{"compound": "a single Hf adatom on Al(111)", "method": "r²SCAN+rVV10", "remark": "this method missed its lab check on barriers", "minimum activation energy for surface diffusion by hopping [eV]": 0.111}
{"compound": "a single B adatom on Rh(111)", "method": "r²SCAN+rVV10", "remark": "this method missed its lab check on barriers; the slab's magnetism may be an artefact", "minimum activation energy for surface diffusion by hopping [eV]": 0.495}